DFT results

CdMg3O4 (Pmm2) | GGA-PBEsol | effective mass of electrons: 0.29 m₀
GaInCaTe4 (I-4) | GGA-PBEsol | effective mass of electrons: 0.22 m₀
Ag2WTe4 (I-42m) | BEEF-vdW | effective mass of electrons: 0.84 m₀
ZnPb3STeSe2 (Amm2) | GGA-PBEsol (remark: doubtful: it relaxed to a cell whose proportions differ from the given one's by over 8%) | effective mass of electrons: 0.20 m₀
HgAg2SiTe4 (Pmn2_1) | TASK | effective mass of electrons: 0.11 m₀
SnLi2GeSe2S2 (Fmm2) | GGA-PBEsol | effective mass of electrons: 0.27 m₀
CuGaC4PN3 (R3m) | LDA (remark: doubtful) | effective mass of electrons: 1.94 m₀
NaBTiO4 (I-4) | GGA-PBEsol (remark: doubtful) | effective mass of electrons: 4.66 m₀
SnSc2SeS3 (Cm) | GGA-PBEsol (remark: doubtful: the gap is so narrow that the bands may be inverted) | effective mass of electrons: 0.39 m₀
Pb2Sn2SSe2Te (Pmm2) | TASK | effective mass of electrons: 0.17 m₀
SiSbTe3 (R-3) | r²SCAN | effective mass of electrons: 0.14 m₀
NbMg3SbO8 (R3m) | OFR2 | effective mass of electrons: 0.37 m₀
Zn4SSe2Te (I-42m) | BEEF-vdW | effective mass of electrons: 0.10 m₀
Sn2Zn3SiP6 (C2) | HSE06 | effective mass of electrons: 0.19 m₀
Rb2Ca2PAs (P4mm) | GGA-PBEsol | effective mass of electrons: 0.24 m₀
CsCa2NaCl6 (R3) | LMBJ | effective mass of electrons: 3.92 m₀
Li2CsSb (R-3m) | GGA-PBEsol | effective mass of electrons: 0.22 m₀
TaKF6 (Fm-3m) | HSE06 (remark: doubtful) | effective mass of electrons: 7.16 m₀
In2RbCsI4 (C2) | r²SCAN | effective mass of electrons: 0.58 m₀
IrSnS (P21/c) | SOGGA11 | effective mass of electrons: 1.61 m₀
Al2B3P4As (R3m) | LDA | effective mass of electrons: 0.38 m₀
Sr4SeS5 (Cm) | GGA-PBEsol (remark: doubtful) | effective mass of electrons: 0.39 m₀
Ti2HfO6 (Cm) | r²SCAN (remark: doubtful) | effective mass of electrons: 1.78 m₀
IrSnTe (P21/c) | HSE06 | effective mass of electrons: 0.88 m₀